DFT results

r2SCAN predicts that ε-Ag₃Sn has an interband ε2 (0.5 eV) of 51, an interband ε2 (0.75 eV) of 29, an interband ε2 (1 eV) of 20, an interband ε2 (1.25 eV) of 22, an interband ε2 (1.5 eV) of 19 and an interband ε2 (2 eV) of 24.
r²SCAN+U predicts that Ni6OF11 (Cm) has a bulk modulus of 123 GPa.